| compound | space group | system | functional | remark | result |
|---|---|---|---|---|---|
| monoclinic B₆F₂O₁₁Sr₃ | No. 4 | O self-interstitial, in the growth that favours it most | r²SCAN with HSE06 band edges | - | energy of formation for net charge +2 with the electron chemical potential at the VBM 1.67 eV; energy of formation for net charge +1 with the electron chemical potential at the VBM 1.75 eV; energy of formation for net charge 0 with the electron chemical potential at the VBM 3.02 eV; energy of formation for net charge -1 with the electron chemical potential at the VBM 5.23 eV; energy of formation for net charge -2 with the electron chemical potential at the VBM 8.02 eV |
| YScO3 | Ibca | interstitial H, in the growth that favours it most | r²SCAN with HSE06 band edges | - | energy of formation for net charge +1 with the electron chemical potential at the VBM -2.19 eV; energy of formation for net charge -1 with the electron chemical potential at the VBM 4.97 eV |
| InSiTe3 | C2/m | N on Te's site, site 8j at 0.24 0.17 0.74, in the growth that favours it most | r²SCAN+rVV10 with HSE06 band edges | - | energy of formation for net charge +1 with the electron chemical potential at the VBM 2.89 eV; energy of formation for net charge -1 with the electron chemical potential at the VBM 4.20 eV |
| Sr2YAlTe5 | Cmc21 | La on Sr's site, site 4a at 0 0.12 0, in the growth that favours it most | r²SCAN+rVV10 with HSE06 band edges | further charges may be stable | energy of formation for net charge +1 with the electron chemical potential at the VBM -1.11 eV; energy of formation for net charge 0 with the electron chemical potential at the VBM 0.63 eV |
| xenotime erbium orthophosphate | - | Er self-interstitial, in the growth that favours it most | r²SCAN with HSE06 band edges | - | energy of formation for net charge -3 with the electron chemical potential at the VBM 26.70 eV |
| Sr2Zn2O2SeS | P3m1 | Li on Zn's site, site 1c at 2/3 1/3 0.26, in the growth that favours it most | r²SCAN with HSE06 band edges | further charges may be stable | energy of formation for net charge 0 with the electron chemical potential at the VBM 1.43 eV; energy of formation for net charge -1 with the electron chemical potential at the VBM 1.83 eV |
| wurtz-stannite CCdTS | - | interstitial H, in the growth that favours it most | r²SCAN with HSE06 band edges | further charges may be stable | energy of formation for net charge +1 with the electron chemical potential at the VBM 0.81 eV; energy of formation for net charge -1 with the electron chemical potential at the VBM 2.86 eV |
| orthorhombic AsPSiZn | No. 24 | substitutional Co on the Zn site, in the growth that favours it most | r²SCAN with HSE06 band edges | further charges may be stable | energy of formation for net charge +3 with the electron chemical potential at the VBM 1.57 eV; energy of formation for net charge +2 with the electron chemical potential at the VBM 1.56 eV; energy of formation for net charge +1 with the electron chemical potential at the VBM 1.04 eV; energy of formation for net charge 0 with the electron chemical potential at the VBM 0.97 eV; energy of formation for net charge -1 with the electron chemical potential at the VBM 2.18 eV; energy of formation for net charge -2 with the electron chemical potential at the VBM 4.50 eV |
| corundum-type indium(III) oxide | - | substitutional Cl on the O site, in the growth that favours it most | r²SCAN with HSE06 band edges | - | energy of formation for net charge +1 with the electron chemical potential at the VBM -1.12 eV; energy of formation for net charge 0 with the electron chemical potential at the VBM 1.60 eV |
| tetragonal BeGeP₂ | No. 122 | P self-interstitial, in the growth that favours it most | r²SCAN with HSE06 band edges | - | energy of formation for net charge +3 with the electron chemical potential at the VBM 3.92 eV; energy of formation for net charge +2 with the electron chemical potential at the VBM 3.56 eV; energy of formation for net charge +1 with the electron chemical potential at the VBM 3.00 eV; energy of formation for net charge 0 with the electron chemical potential at the VBM 3.92 eV; energy of formation for net charge -1 with the electron chemical potential at the VBM 4.94 eV |
| wurtzite magnesium telluride | No. 186 | substitutional Sc on the Mg site, in the growth that favours it most | r²SCAN+rVV10 with HSE06 band edges | - | energy of formation for net charge +1 with the electron chemical potential at the VBM -1.07 eV; energy of formation for net charge 0 with the electron chemical potential at the VBM 1.38 eV; energy of formation for net charge -1 with the electron chemical potential at the VBM 4.87 eV; energy of formation for net charge -2 with the electron chemical potential at the VBM 8.52 eV |
| monoclinic Ba₅Bi₂O₁₀ | No. 9 | substitutional F on the O site, site 4a at 0.45 0.42 0.37, in equilibrium with the phases into which the crystal would decompose | r²SCAN with HSE06 band edges | - | energy of formation for net charge +1 with the electron chemical potential at the VBM -1.77 eV |